DFT results

According to PBE, a 2D form of WSSe (remark: doubtful) has an ionization energy of 5.8 eV.
According to LDA, a 2D form of AlTe has an ionization energy of 5.0 eV.
At the PBEsol level, a 2D form of AlSe shows an ionization energy of 5.1 eV.
At the PBE+D3(BJ) level, a 2D form of BiSbSeTe₂ (+4.5% uniaxial strain in its plane, at right angles to a shortest lattice vector) shows an ionization energy of 5.1 eV.
According to HSE06@PBE, a sheet of In3GaSe3S (-1.2% biaxial strain in its plane) (remark: doubtful) has an ionization energy of 6.4 eV.
At the PBE level, a 2D form of HfSSe (+2.25% biaxial strain in its plane) (remark: doubtful) shows an ionization energy of 6.0 eV.
At the PBEsol level, a 2D form of ordered InTe₀.₅Se₀.₅ (remark: doubtful) shows an ionization energy of 5.3 eV.
At the revTPSS level, a sheet of Ga2SeS (+2% uniaxial strain along a shortest lattice vector) (remark: doubtful) shows an ionization energy of 6.0 eV.
At the HSE06 level, a 2D form of WS₂ (+2% biaxial strain in its plane) shows an ionization energy of 6.2 eV.
According to revPBE, a 2D form of ZrS₂ (+4.8% uniaxial strain in its plane, at right angles to a shortest lattice vector) has an ionization energy of 6.4 eV.
According to PBE, a 2D form of GeBi₂S₂Te₂ (+3.2% uniaxial strain in its plane, at right angles to a shortest lattice vector, other dimensions held) (remark: doubtful) has an ionization energy of 5.6 eV.
According to r²SCAN, a 2D form of ordered InSe₀.₅S₀.₅ (remark: doubtful) has an ionization energy of 6.5 eV.